Calculated properties

DFT (r2SCAN) run on B on Si's site with added H near the interface of pseudomorphic Si0.75Ge0.25 on Si(001), at a depth of 7.6 Å in the Si₀.₇₅Ge₀.₂₅ from interface 1 (remark: one site in one model; the passivant doesn't stay bonded at the defect; not checked against measurements) finished: dissociation energy for release of a free H atom, defect charge q = -1 in both initial and final states = 0.47 eV
HSE06 + one-dimensional multiphonon theory run on hafnium zirconium oxide HfZrO₄ (Pc), substitutional Si on the Hf site paired with a missing O atom (Si_Hf–v_O), at an O site coordinated by 2 Hf and 1 Zr (mean distance 2.11 Å), magnetic moment 0 μB in charge state 0 and 1 μB in charge state -1, metastable configuration in charge state 0 (remark: one vibration describes it poorly; near or past the s-wave limit, so it only shows fast capture; such values missed their lab check badly, and real capture can be far faster) finished: electron-capture cross section of the 0 charge state at room temperature, direct multiphonon process = 1.4e-13 cm², electron-capture cross section of the 0 charge state at 150 K, direct multiphonon process = 2.1e-13 cm², electron-capture cross section of the 0 charge state at 450 K, direct multiphonon process = 9.9e-14 cm², electron capture coefficient C_n at room temperature by direct multiphonon capture, initial charge state 0 = 1.2e-06 cm³/s, local Arrhenius activation energy of the electron-capture cross-section σ_n at about 300 K, trap charge 0 before capture = -0.02 eV
a mean-field microkinetic model on r²SCAN+rVV10//rev-vdW-DF2 (worse than guessing on published processes) run on nickel thermal ALD on the Ni(111) surface by alternating Ni(CH₂CHCH₂)₂ and H₂O pulses, doses: 10 Pa for 2 s then 100 Pa for 10 s, with 5 s purges (remark: this model missed its lab check; the model has no sink for the precursor's carbon, so any that stays limits growth; unlimited, CVD-like growth from an endless supply of gas, with solid C favoured) finished: net growth per cycle (GPC) of Ni at 400 °C = 5.3 atoms/nm²
HSE06-D3(BJ)//r²SCAN+rVV10 with a ωB97M-V cluster correction run on H-Si(100) surface (2×1, 1 H on each dimer atom), etch step (*Si)2(*SiH)Si• + CH2F2(g) → (*Si)2(*SiH)SiF + CH2F(g) (the dangling bond taking F from CH2F2), cell area 1.18 nm² (remark: not checked against measurements) finished: adsorption energy E_ads before reaction (negative = exothermic) = -0.18 eV, reaction energy from separated reactants to separated products = -0.62 eV, energy change on forming the adsorbed products from the separated reactants = -0.81 eV, desorption energy E_des of the volatile product = 0.20 eV
LAK on r²SCAN geometries run on amorphous Ga-Zn oxide (Ga:Zn = 2:1), Zn atom (bonded to 4 O at 1.95 to 2.11 Å), defect-free, quenched sample 5 (remark: such values missed their lab check; a learned potential made the glass) finished: ⁶⁷Zn NMR quadrupolar coupling parameter C_Q = 25.4 MHz
rev-vdW-DF2 run on H₂O(ads) on Ru(0001) (1.9 CH3C5H4/nm² preadsorbed), supercell area of 1.59 nm² finished: net charge of the adsorbed species by Bader analysis = -0.02 e, adsorption-induced work function change = -0.07 eV, highest harmonic wavenumber of the adsorbate = 3490 cm^-1
r²SCAN ΔSCF on r²SCAN+rVV10 geometries run on TiSi₂(001) (Strukturbericht C54, clean surface), surface Ti atom (bonded to 8 Si, and to F of the adsorbate; 0.2 Å above the adsorbate-free surface's top heavy atom) beside reacted CF (split into C (on Si and Ti) and F (on Ti)), surface coverage 0.64 nm⁻² (remark: its lab check passed, but had no case like this; the thin slab distorts; the surface is metastable, as it has a lower form; its calibration, in a metal, may not carry over; other products may be lower) finished: Ti 2p3/2 BE (vs. E_F, one-point calibration to experiment) = 454.49 eV
DFT (r2SCAN) run on amorphous 5:1:6 indium-gallium-zinc oxide, Ga atom (neighbours O at 1.83, 1.86 and 1.88 Å; H at 1.57 Å; nearest metal In at 3.05 Å; 1.57 Å from the defect) at an O vacancy with one H 3.2 Å away (charge -1; as H on metal; the missing O was bonded to 1 In, 1 Ga and 1 Zn; the metals nearest to the vacant site are In at 1.7 Å, In at 2.0 Å, In at 2.3 Å, Zn at 2.3 Å and Zn at 3.7 Å) (remark: such values missed their lab check; a learned potential made the glass; the structure isn't a minimum in HSE06; metals trap two of the electrons, and in HSE06 such forms are almost never as stable as charge +1) finished: ⁷¹Ga quadrupolar coupling constant C_Q = -17.6 MHz, quadrupolar asymmetry parameter η_Q = 0.53
hybrid DFT (HSE06) run on rhombohedral AlLaO₃, substitutional N on the O site paired with substitutional N on the O site (N_O–N_O), lowest-energy configuration for each charge state (remark: rough, as the host's stress is far from linear; the supercell may bias an open shell's anisotropy; not checked against measurements) finished: linear strain dependence of the formation energy under in-plane biaxial tension on (001), defect charge +3, Fermi level pinned at the valence band edge = -301 meV/%, minimum ∂E_form/∂ε over orientations, uniaxial tension along [100] with lateral relaxation, charge state +3, Fermi level at E_v = -84 meV/%, maximum strain derivative of the defect formation energy over orientations, uniaxial tension along [100], charge state +3, Fermi level at the VBM = -43 meV/%
HSE06 on r²SCAN geometries run on gallium nitride GaN (P6₃mc), antimony on a gallium site at an I2-type (0001) stacking fault, q = 0 (remark: not checked against measurements; a lower structure may be missing) finished: segregation energy at the site closest to the fault plane (negative = bound) = -0.141 eV, segregation energy on the site near the fault that is lowest in r2SCAN but not in this method, negative if bound = -0.095 eV
rev-vdW-DF2 run on (CH3)2NNH2 adsorbed on Rh(111) precovered with 1.3 hfac per nm², 1.57 nm² cell, hfac: hexafluoroacetylacetonate finished: net charge of the adsorbed species by Bader analysis = 0.39 e, adsorption-induced work function change = -0.82 eV, highest harmonic wavenumber of the adsorbate = 3352 cm^-1
DFT (r2SCAN) run on TaN (P-6m2), Rh migration by the vacancy mechanism, on Ta's site, paired with a vacancy of Ta (remark: this method missed its lab check) finished: diffusion activation energy at constant vacancy concentration = 2.48 eV
harmonic transition-state theory on RPBE//rev-vdW-DF2 run on HfHNF* dissociation to HfHF* and N* on HfN(100) with mixed Hf/N termination finished: log10(k_1/s⁻¹), forward step, T = 200 °C = -20.6, log10(k_1/s⁻¹), forward step, T = 300 °C = -14.8, log10(k_1/s⁻¹), forward step, T = 400 °C = -10.7, common logarithm of the rate constant of the back reaction in s⁻¹ per site, at 300 °C and unit coverages = 7.0
rev-vdW-DF2 run on WF₆/CH₃CH(CH₃)OH process for W, WF₆(g) + 3 CH₃CH(CH₃)OH(g) → W(s) + 3 CH₃C(CH₃)O(g) + 6 HF(g) (remark: this method missed its lab check, putting depositions too far uphill) finished: electronic energy of reaction = 4.96 eV, reaction free energy ΔG(T = 200 °C, p_i = 1 bar for each gas) = 0.92 eV, reaction free energy ΔG(T = 300 °C, p_i = 1 bar for each gas) = 0.16 eV, reaction free energy ΔG(T = 400 °C, p_i = 1 bar for each gas) = -0.60 eV
r²SCAN ΔSCF on r²SCAN+rVV10 geometries run on Co(0001) (clean surface), surface Co atom (bonded to 9 Co, and to B and Cl of the adsorbate; 0.1 Å above the adsorbate-free surface's top heavy atom; one of 3 alike) beside intact adsorbed BCl3, surface coverage 1.19 nm⁻² (remark: its lab check passed, but had no case like this; at best metastable, as a reacted form is lower; about the mean of a spin-split line) finished: Co 2p3/2 BE shift from the substrate signal = -0.11 eV, initial-state term of ΔE_B(Co 2p3/2) relative to the substrate line = -0.21 eV, final-state (screening) contribution to the Co 2p3/2 binding energy shift from the substrate line = 0.10 eV
DFT (r2SCAN) run on amorphous 1:4:1 indium-gallium-zinc oxide, O atom (bonded to 3 Ga; 3.06 Å from the defect) at an O vacancy (charge 0; the missing O was bonded to 3 In and 1 Ga; nearest metals Ga at 1.6 Å, In at 1.8 Å, In at 2.6 Å, In at 2.7 Å and Ga at 3.2 Å) (remark: such values missed their lab check; a learned potential made the glass) finished: C_Q (e²qQ/h) of ¹⁷O = 4.91 MHz, quadrupolar asymmetry parameter η_Q = 0.60
DFT (r2SCAN) run on monoclinic HfO₂ (P2₁/c), substitutional Zr on the Hf site paired with a Cu interstitial defect (Zr_Hf–Cuᵢ), lowest-energy configuration for each charge state (remark: not checked against measurements) finished: charge-state transition level (+/-) referenced to the VBM = 3.92 eV, pressure derivative of the (+1/-1) level position above the valence-band maximum = 21 meV/GPa, pressure derivative of the (+1/-1) level depth below the conduction-band minimum = -16 meV/GPa
optB88-vdW//rev-vdW-DF2 run on the reaction RuH2(PF3)2* → RuH2(PF3)* + PF3* on Al/Ru-terminated RuAl(110) (remark: the same calculation in rev-vdW-DF2 missed its lab check; a bond is so stretched that an adsorbate may be little more than its pieces; a ligand is bound by another atom than usual) finished: activation barrier relative to the adsorbed reactant = 0.04 eV
G0W0@ωB97X-D3(BJ)//ωB97X-D3(BJ) run on gaseous CuCl(N2), name: chloro(dinitrogen)copper (remark: not checked against measurements) finished: BE of occupied level 7 (levels counted from the highest, degeneracies grouped) = 18.5 eV, BE of occupied level 8 (levels counted from the highest, degeneracies grouped) = 21.8 eV, BE of occupied level 9 (levels counted from the highest, degeneracies grouped) = 23.1 eV, BE of occupied level 10 (levels counted from the highest, degeneracies grouped) = 36.7 eV
DD-r²SCAN run on 4H-SiC (P6₃mc), substitutional Be on the Si site paired with substitutional Mg on the Si site (Be_Si–Mg_Si), Si(k) and Si(k) sites, total magnetization 0 μ_B (q = -2) and 1 μ_B (q = -3), metastable structure at q = -3 (remark: the spin is unsure; the pair isn't bound at some charges; such values missed their lab check) finished: PL band width W(0 K) for electron capture by the -2 state = 0.40 eV, emission bandwidth at 0 K for hole capture by a center of charge -3 = 0.35 eV
DFT (r2SCAN) run on Co interstitial in a-MgAl₂O₄, charge state +1, averaged over cells (remark: not checked against measurements; a learned potential made the glass) finished: ΔE‡ for 10 Å migration from the lowest-energy site = 1.80 eV
LAK on r²SCAN geometries run on amorphous In-Ga-Zn oxide (In:Ga:Zn = 3:2:1), Ga atom (bonded to 4 O at 1.82 to 1.89 Å) (the lower in coupling of 2 such), defect-free, quenched sample 7 (remark: such values missed their lab check; a learned potential made the glass) finished: ⁷¹Ga quadrupolar coupling constant C_Q = 14.1 MHz
r²SCAN molecular dynamics run on Sb₂Te₃, knocked-on antimony atom, tetradymite, 6 Te neighbours, 140 atoms, 0 K, r2SCAN+rVV10 lattice, kick direction [-1 0.39 0.61 0.14], 19° off the nearest bond, impact parameter 1.0 Å at the Te atom 2.8 Å downstream (remark: not checked against measurements) finished: total formation energy of the relaxed defects left by a recoil of 20.6 eV = 1.00 eV, total formation energy of the relaxed defects left by a recoil of 27.1 eV = 3.90 eV, total formation energy of the relaxed defects left by a recoil of 29.7 eV = 3.33 eV
ωB97X-D3(BJ) run on vapor-phase oxidative addition (OA) step IrH(PF₃)₃ + SiH₂Cl₂ → IrH(SiH₂Cl)Cl(PF₃)₃ (remark: the path may end in a higher isomer of the product) finished: internuclear distance R(Si-Cl) of the ruptured bond in the reaction product = 4.79 angstrom, Mayer bond order (MBO) of the cleaved Si–Cl bond in the product = 0.11, distance between the newly bonded Ir and Si atoms in the product = 2.36 angstrom, Mayer bond order between the newly bonded Ir and Si atoms in the product = 0.90, distance between the newly bonded Ir and Cl atoms in the product = 2.43 angstrom, Mayer bond order between the newly bonded Ir and Cl atoms in the product = 0.68